Simulation summary

HSE06 gives interstitial C near the SiO₂/4H-SiC interfaces on both polar faces (model 3) (1.5 Å into the 4H-SiC from interface 1, the Si face, (0001), of 4H-SiC against SiO₂, bonded to 2 C + 1 Si at charge +2, bonded to 1 C + 3 Si at charge -2) (remark: one site in one model; shallow levels aren't counted; the defect moves or rebonds away from this site; its depth differs with its charge) a lowest-formation-energy charge state with the Fermi level at the valence band edge of 4H-SiC of 2 e and a q at EF = E_CBM (4H-SiC) of -2 e.